First-principles data

Task: estimate the HSE result for Hf-site Sc (ScHf) in monoclinic hafnium(IV) oxide (charge 0, spin 1/2, about C1 symmetry, nucleus: O with 3 Hf at 2.03 to 2.16 Å, 2.77 Å from the atom with the most spin) (remark: a lower, rearranged state exists).
Answer: net p spin on the atom (in its PAW sphere) 0.046 electrons

Q: What does HSE give for Li on Zn's site next to a vacancy of O in InGaZnO4 in P2/m (Ga and Zn ordered in rows, charge 0, spin 1/2, on the O site with 3 In and 1 Zn at a mean 2.12 Å, about Cs symmetry, nucleus: O with 1 Zn at 2.03 Å and 3 In at 2.13 to 2.19 Å, 3.94 Å from the atom with the most spin) (remark: this charge is never the stable one)?
A: The net p spin on the atom (in its PAW sphere) is 0.051 electrons.

Q: What does HSE give for Au on Si's site in β-Si3N4 in P63/m (charge -2, spin 1/2, about C1 symmetry, nucleus: N with 2 Si at 1.65 Å and 1 Au at 2.04 Å, 2.04 Å from the atom with the most spin)?
A: The net p spin on the atom (in its PAW sphere) is 0.051 electrons.

Task: estimate the HSE result for the N-Ga pair (NO–GaSi) in low quartz (silicon(IV) oxide) (charge 0, spin 1, about C1 symmetry, nucleus: N with 1 Si at 1.77 Å and 1 Ga at 2.00 Å, part of the defect and with the most spin).
Answer: net p spin on the atom (in its PAW sphere) 1.174 electrons